Computed values

Calculations on a Zn vacancy with added H near the interface of amorphous Al2O3 on ZnO(11-20) (located in ZnO, interface 1 at a distance of 2.3 Å) with hybrid DFT (HSE06) (remark: one site in one model; the defect moves or rebonds away from this site; not checked against measurements) yield a binding energy (positive if bound) relative to interstitial H 5.5 Å into the ZnO (Fermi level at the VBM of ZnO) of 0.77 eV.